DFT results

With HSE06 on r²SCAN geometries, we obtain for a Zn atom (neighbours O at 1.95, 2.02, 2.06 and 2.08 Å; H at 1.74 Å; nearest metal Ga at 2.79 Å; 1.74 Å from the defect) at interstitial H (charge 0; as H on metal; nearest metals Zn at 1.7 Å, Zn at 1.8 Å, Zn at 2.1 Å, Ga at 3.3 Å and Ga at 3.5 Å) in amorphous GaZnO_x (Ga/Zn = 2/1) (remark: a learned potential made the glass; this form is never the stable one in HSE06) a s contribution to the local spin moment in the PAW sphere of -0.018 electrons, an atomic p spin population (PAW sphere) of -0.006 electrons and a d spin density integrated over the atom's PAW sphere of 0.074 electrons. Calculations on an O atom (neighbours Zn at 1.86 Å (which has 3 O), Ga at 1.87 Å (4 O), In at 2.27 Å (6 O); 3.2 Å from the defect) at an O vacancy (charge +1; the missing O was bonded to 1 In, 1 Ga and 2 Zn; nearest metals In at 1.8 Å, Zn at 2.4 Å, Zn at 2.4 Å, Ga at 2.7 Å and Zn at 3.4 Å) in amorphous phase of In-Ga-Zn-O with 1:1:2 cation stoichiometry with LAK on r²SCAN geometries (remark: a learned potential made the glass; this form is never the stable one in HSE06) yield a s contribution to the local spin moment in the PAW sphere of 0.002 electrons and an atomic p spin population (PAW sphere) of 0.058 electrons. Calculations on a Ga atom (neighbours O at 1.81, 1.86 and 1.87 Å; nearest metal Ga at 2.88 Å; 1.9 Å from the defect) at an O vacancy (charge +1; the missing O was bonded to 3 Ga; nearest metals Ga at 1.6 Å, Ga at 1.9 Å, Ga at 2.4 Å, Zn at 3.5 Å and Zn at 3.7 Å) in amorphous GaZnO_x (Ga/Zn = 1/2) with LAK on r²SCAN geometries (remark: a learned potential made the glass; this form is never the stable one in HSE06) yield a s contribution to the local spin moment in the PAW sphere of 0.044 electrons, an atomic p spin population (PAW sphere) of 0.073 electrons and a d spin density integrated over the atom's PAW sphere of 0.013 electrons. Calculations on a Ga atom (neighbours O at 1.87, 1.87, 1.93, 1.96 and 2.09 Å; nearest metal Ga at 2.96 Å; 4.58 Å from the defect) at an O vacancy holding one H (charge 0; as H on metal; the missing O was bonded to 3 Ga; nearest metals Ga at 1.8 Å, Ga at 2.0 Å, Ga at 2.2 Å, Ga at 3.2 Å and Ga at 3.3 Å) in am-Ga2O3 with HSE06 on r²SCAN geometries (remark: a learned potential made the glass; this form is never the stable one in HSE06) yield a s contribution to the local spin moment in the PAW sphere of 0.002 electrons, an atomic p spin population (PAW sphere) of 0.000 electrons and a d spin density integrated over the atom's PAW sphere of 0.001 electrons. With LAK on r²SCAN geometries, we obtain for an In atom (neighbours O at 2.06, 2.09, 2.11, 2.13 and 2.17 Å; nearest metal Ga at 2.86 Å; 4.71 Å from the defect) at an O vacancy holding one H (charge 0; as H on metal; the missing O was bonded to 1 In and 3 Zn; nearest metals Zn at 1.9 Å, Zn at 2.2 Å, In at 2.2 Å, Zn at 2.4 Å and Zn at 3.2 Å) in amorphous In-Ga-Zn oxide (In:Ga:Zn = 2:1:3) (remark: a learned potential made the glass; it may ionize in a larger cell; this form is never the stable one in HSE06) a s contribution to the local spin moment in the PAW sphere of 0.004 electrons, an atomic p spin population (PAW sphere) of 0.003 electrons and a d spin density integrated over the atom's PAW sphere of 0.001 electrons. Calculations on a Zn atom (neighbours O at 1.90, 1.96, 1.98, 2.11 and 2.30 Å; nearest metal Ga at 2.70 Å; 5.19 Å from the defect) at an O vacancy (charge +1; the missing O was bonded to 1 In, 1 Ga and 1 Zn; nearest metals Ga at 1.7 Å, In at 2.0 Å, Zn at 2.5 Å, Ga at 3.2 Å and Ga at 3.5 Å) in amorphous phase of In-Ga-Zn-O with 1:4:1 cation stoichiometry with HSE06 on r²SCAN geometries (remark: a learned potential made the glass; this form is never the stable one in HSE06) yield a s contribution to the local spin moment in the PAW sphere of 0.002 electrons, an atomic p spin population (PAW sphere) of 0.002 electrons and a d spin density integrated over the atom's PAW sphere of 0.002 electrons. With LAK on r²SCAN geometries, we obtain for a Ga atom (neighbours O at 1.84, 1.87 and 1.87 Å; nearest metal Zn at 2.56 Å; 2.09 Å from the defect) with the most spin in its sphere at an O vacancy (charge +1; the missing O was bonded to 2 Ga and 2 Zn; nearest metals Zn at 1.8 Å, Ga at 2.1 Å, Ga at 2.4 Å, Zn at 2.6 Å and Ga at 3.1 Å) in amorphous InGaZnO4 of low density (5.53 g/cm³) (remark: a learned potential made the glass; this form is never the stable one in HSE06) a s contribution to the local spin moment in the PAW sphere of 0.076 electrons, an atomic p spin population (PAW sphere) of 0.102 electrons and a d spin density integrated over the atom's PAW sphere of 0.012 electrons. With HSE06 on r²SCAN geometries, we obtain for an In atom (neighbours O at 2.12, 2.14, 2.15 and 2.19 Å; nearest metal Zn at 3.10 Å; 2.06 Å from the defect) with the most spin in its sphere at an O vacancy (charge +1; the missing O was bonded to 3 In; nearest metals In at 2.1 Å, In at 2.2 Å, In at 2.3 Å, Ga at 3.0 Å and Ga at 3.4 Å) in amorphous phase of In-Ga-Zn-O with 3:2:1 cation stoichiometry (remark: a learned potential made the glass; it may ionize in a larger cell; this form is never the stable one in HSE06) a s contribution to the local spin moment in the PAW sphere of 0.094 electrons, an atomic p spin population (PAW sphere) of 0.060 electrons and a d spin density integrated over the atom's PAW sphere of 0.010 electrons. Calculations on a Zn atom (neighbours O at 1.91, 1.93 and 1.94 Å; nearest metal Ga at 2.79 Å; 1.96 Å from the defect) at an O vacancy (charge +1; the missing O was bonded to 1 In, 2 Ga and 1 Zn; nearest metals Ga at 1.9 Å, Zn at 2.0 Å, In at 2.3 Å, Ga at 2.5 Å and Ga at 3.1 Å) in amorphous phase of In-Ga-Zn-O with 1:2:1 cation stoichiometry with HSE06 on r²SCAN geometries (remark: a learned potential made the glass; this form is never the stable one in HSE06) yield a s contribution to the local spin moment in the PAW sphere of 0.019 electrons, an atomic p spin population (PAW sphere) of 0.036 electrons and a d spin density integrated over the atom's PAW sphere of 0.015 electrons. With LAK on r²SCAN geometries, we obtain for an H atom (neighbours Zn at 1.68 Å (which has 3 O), Ga at 1.77 Å (3 O); nearest O at 2.54 and 2.74 Å) at an O vacancy holding one H (charge 0; as H on metal; the missing O was bonded to 1 Ga and 3 Zn; nearest metals Ga at 1.6 Å, Zn at 2.0 Å, Zn at 2.1 Å, Zn at 2.8 Å and Ga at 3.2 Å) in amorphous GaZnO_x (Ga/Zn = 1/5) (remark: a learned potential made the glass; this form is never the stable one in HSE06) a s contribution to the local spin moment in the PAW sphere of 0.051 electrons. With DFT-r2SCAN, we obtain for a Zn atom (neighbours O at 1.89, 1.94 and 1.97 Å; nearest metal Zn at 3.00 Å; 2.28 Å from the defect) at an O vacancy (charge +1; the missing O was bonded to 1 In and 3 Zn; nearest metals Zn at 2.0 Å, In at 2.0 Å, Zn at 2.3 Å, Zn at 2.4 Å and Zn at 3.6 Å) in amorphous In-Zn oxide (In:Zn = 1:5) (remark: a learned potential made the glass; this form is never the stable one in HSE06) a s contribution to the local spin moment in the PAW sphere of 0.005 electrons, an atomic p spin population (PAW sphere) of 0.010 electrons and a d spin density integrated over the atom's PAW sphere of 0.006 electrons. With DFT-r2SCAN, we obtain for an In atom (neighbours O at 2.19, 2.20, 2.21, 2.22, 2.24 and 2.33 Å; nearest metal Zn at 3.02 Å; 4.65 Å from the defect) at an O vacancy (charge +1; the missing O was bonded to 3 In and 1 Zn; nearest metals In at 2.2 Å, In at 2.2 Å, Zn at 2.7 Å, In at 2.8 Å and Zn at 3.7 Å) in amorphous phase of In-Ga-Zn-O with 10:1:1 cation stoichiometry (remark: a learned potential made the glass; this form is never the stable one in HSE06) a s contribution to the local spin moment in the PAW sphere of 0.004 electrons, an atomic p spin population (PAW sphere) of 0.004 electrons and a d spin density integrated over the atom's PAW sphere of 0.002 electrons. With DFT-r2SCAN, we obtain for an O atom (neighbours Ga at 1.82 Å (which has 4 O), Ga at 1.83 Å (4 O), In at 2.14 Å (4 O); 5.56 Å from the defect) at an O vacancy holding one H (charge 0; as H on metal; the missing O was bonded to 1 In and 2 Ga; nearest metals Ga at 1.8 Å, In at 2.1 Å, Ga at 2.7 Å, Ga at 3.5 Å and Ga at 3.6 Å) in amorphous In-Ga oxide (In:Ga = 1:5) (remark: a learned potential made the glass; it may ionize in a larger cell; this form is never the stable one in HSE06) a s contribution to the local spin moment in the PAW sphere of 0.017 electrons and an atomic p spin population (PAW sphere) of 0.026 electrons. With HSE06 on r²SCAN geometries, we obtain for a Ga atom (neighbours O at 1.83, 1.84 and 1.96 Å; nearest metal Zn at 3.01 Å; 1.69 Å from the defect) with the most spin in its sphere at an O vacancy (charge +1; the missing O was bonded to 1 Ga and 2 Zn; nearest metals Ga at 1.7 Å, Zn at 2.0 Å, Zn at 2.1 Å, Zn at 2.9 Å and Zn at 3.8 Å) in amorphous GaZnO_x (Ga/Zn = 1/1) (remark: a learned potential made the glass; this form is never the stable one in HSE06) a s contribution to the local spin moment in the PAW sphere of 0.122 electrons, an atomic p spin population (PAW sphere) of 0.121 electrons and a d spin density integrated over the atom's PAW sphere of 0.007 electrons. Calculations on an In atom (neighbours O at 2.05, 2.21, 2.23, 2.23, 2.33 and 2.52 Å; nearest metal In at 3.11 Å; 6.82 Å from the defect) at an O vacancy holding one H (charge 0; as H on metal; the missing O was bonded to 3 In and 1 Zn; nearest metals Zn at 2.1 Å, In at 2.1 Å, In at 2.2 Å, In at 2.4 Å and In at 3.4 Å) in amorphous InZnO_x (In/Zn = 5/1) with DFT-r2SCAN (remark: a learned potential made the glass; it may ionize in a larger cell; this form is never the stable one in HSE06) yield a s contribution to the local spin moment in the PAW sphere of 0.002 electrons, an atomic p spin population (PAW sphere) of 0.001 electrons and a d spin density integrated over the atom's PAW sphere of 0.001 electrons. With DFT-r2SCAN, we obtain for an H atom (neighbours Ga at 1.92 Å (which has 4 O); nearest O at 2.11 and 2.18 Å) with the most spin in its sphere at interstitial H (charge 0; as H on metal; nearest metals Ga at 1.9 Å, Ga at 2.5 Å, In at 2.7 Å, Ga at 2.7 Å and In at 2.7 Å) in amorphous InGaO_x (In/Ga = 1/1) (remark: a learned potential made the glass; this form is never the stable one in HSE06) a s contribution to the local spin moment in the PAW sphere of 0.294 electrons.